Computed values

Crystal	Symmetry	Method	Remark	Result
epsilon-TiO	-	RPBE//rev-vdW-DF2	not checked against measurements	free energy of formation at 200 °C from solid titanium and O2 gas at 1 bar, with harmonic phonons -2.089 eV per atom; free energy of formation at 300 °C from solid titanium and O2 gas at 1 bar, with harmonic phonons -2.036 eV per atom; free energy of formation at 400 °C from solid titanium and O2 gas at 1 bar, with harmonic phonons -1.983 eV per atom
AlB2-type TiB2	P6/mmm	r²SCAN+rVV10//rev-vdW-DF2	not checked against measurements	harmonic ΔG of formation at 200 °C -1.119 eV per atom; harmonic ΔG of formation at 300 °C -1.114 eV per atom; harmonic ΔG of formation at 400 °C -1.109 eV per atom